Simulation summary

At the r2SCAN+rVV10 level, the zirconium tin carbide Zr3SnC (Cmcm, No. 63) shows a crystallographic density D_x of 7.12 g/cc, an E_compound − E_competing phases of -19 meV/atom, an E_coh of 6.64 eV per atom and a Fermi-level density of states of 0.50 per eV per atom.

According to DFT-r2SCAN, the samarium platinum boride SmPt3B (P4mm, No. 99) has a crystallographic density D_x of 15.36 g/cc, an E_compound − E_competing phases of -40 meV/atom and a Fermi-level density of states of 0.13 per eV per atom.

At the DFT-r2SCAN level, Ti15SiN16 (Im-3m) shows a crystallographic density D_x of 5.37 g/cc, an E_compound − E_competing phases of 71 meV/atom, an E_coh of 6.56 eV per atom and a Fermi-level density of states of 0.35 per eV per atom.

According to DFT-r2SCAN, the calcium zinc germanide Ca2ZnGe (P2_1/m, No. 11) has a crystallographic density D_x of 3.64 g/cc, an E_compound − E_competing phases of 31 meV/atom, an E_coh of 2.95 eV per atom and a Fermi-level density of states of 0.06 per eV per atom.

At the r2SCAN+rVV10 level, the silver mercury aluminum selenide AgHg2AlSe4 (I-4, No. 82) shows a crystallographic density D_x of 6.66 g/cc, an E_compound − E_competing phases of 22 meV/atom and an E_coh of 2.86 eV per atom.

At the DFT-r2SCAN level, the potassium zirconium oxide K2ZrO3 (Pnma, No. 62) shows a crystallographic density D_x of 3.38 g/cc, an E_compound − E_competing phases of -27 meV/atom and an E_coh of 5.34 eV per atom. In experiments on it, the density is 3.3 g/cm³ (single crystal, X-ray density, X-ray diffraction).

At the DFT-r2SCAN level, beta-MgPd3 shows a crystallographic density D_x of 9.39 g/cc, an E_compound − E_competing phases of 8 meV/atom, an E_coh of 3.97 eV per atom and a Fermi-level density of states of 0.91 per eV per atom.

At the DFT-r2SCAN level, Al11O15N (P1) shows a crystallographic density D_x of 3.69 g/cc, an E_compound − E_competing phases of 53 meV/atom and an E_coh of 6.35 eV per atom.